First-principles data

[r2SCAN] MgPbSe2 [C2/m], (100) face, 10.1 Å thick layer: ionisation energy = 4.09 eV